Calculated properties

Crystal & Symmetry & Case & Method & Remark & Result & measured \\
\hline
BiSbTe3 & R3m & -0.75% uniaxial strain along [1-100] & PET-OMAD-S+D3(BJ) (machine-learned potential) & - & V/N 30.5 Å³/atom & - \\
B$_{2}$NP & P$\bar{4}$m2, no. 115 & - & PBE+D3(BJ) & - & lowest zone-centre optic mode frequency (negative when imaginary) 415.9 1/cm & - \\
TiMg$_{2}$GeO$_{6}$ & R3, no. 146 & (0001) biaxial strain, ε = +3.6% & rigid-ion Morse (force field) & - & V/N 10.8 Å³/atom & - \\
VTiCN & R3m & +1% uniaxial strain along [1-100] & PBEsol & - & mean lateral strain ε$_{lat}$ -0.210 % & - \\
Al$_{2}$SeS & P$\bar{6}$m2, no. 187 & - & PBE+D3(BJ) & - & theoretical lowest direct bandgap 2.391 eV & - \\
Zr$_{3}$SiO$_{8}$ & P2/m, no. 10 & - & HSE06@PBE & - & theoretical energy gap 4.65 eV & - \\
Al4PN3 & P-43m & - & PBEsol & without LO-TO splitting & ω$_{max}$(Γ) 566 1/cm & - \\
Nb$_{2}$TaP$_{3}$ & P$\bar{6}$m2, no. 187 & - & PBEsol & - & V/N 15.5 Å³/atom & - \\
galena (PbS) & Fm-3m & - & r2SCAN & - & theoretical energy gap 0.67 eV & band gap = 0.42 eV (NaCl type) \\
TlInI2 & P4/mmm & - & LDA & without LO-TO splitting & ω$_{max}$(Γ) 89 1/cm & - \\
CdHg3I8 & P-42m & - & PBE+D3(BJ) & - & effective mass of electrons 0.20 m_e & - \\
2H-tungsten telluride & - & - & GW (G0W0@PBE) & - & theoretical lowest direct bandgap 1.378 eV & - \\
WFe2 & P63/mmc & on the lattice of TiFe2 & PBEsol & doubtful & average nearest-neighbor distance ⟨d$_{NN}$⟩ 2.422 Å; avg. NN distance at the W site (16 neighbors) 2.752 Å & - \\
FeLiCs$_{4}$Br$_{8}$ & P4/mmm, no. 123 & (001) biaxial strain, ε = +1.5% & PBEsol & - & strain perpendicular to the (001) plane -1.281 % & - \\
Ti2MoRu & P2/m & - & r2SCAN & doubtful: it includes the strain energy of another functional's geometry & heat of formation -0.28 eV per atom & - \\
HfTiO4 & P21/m & - & PBE & - & V/N 11.0 Å³/atom & - \\
SnPb$_{7}$Pt$_{2}$ & Cm, no. 8 & (001) biaxial strain, ε = -0.5% & PBEsol & - & strain-induced change in total energy 0.440 meV/atom; direction-averaged in-plane stress σ$_{ip}$ (positive for tension) -0.517 GPa & - \\
BaSr2Cr3O9 & P1 & - & r2SCAN & - & highest spin moment of any atom 2.090 μ_B & - \\
CoIrRuTa & Pmmm, no. 47 & - & r2SCAN & - & V/N 13.8 Å³/atom & - \\
Zn$_{4}$S$_{3}$Se & Pm, no. 6 & - & r2SCAN & - & V/N 20.3 Å³/atom & - \\
Pb$_{4}$Ta$_{3}$Zr$_{3}$ & Amm2, no. 38 & - & PET-OMat-S (machine-learned potential) & - & heat of formation 0.32 eV per atom & - \\
Ni$_{3}$Co$_{3}$FeMn & P$\bar{4}$m2, no. 115 & -3% biaxial strain in (001), no Poisson relaxation & PBEsol & - & net magnetization 1.25 μB per atom & - \\
SnMg$_{2}$SiO$_{6}$ & R3, no. 146 & - & r2SCAN+rVV10 & - & heat of formation -2.73 eV per atom & - \\
SnSi$_{5}$C$_{6}$ & Pm, no. 6 & - & BLYP & - & theoretical lowest direct bandgap 1.436 eV & - \\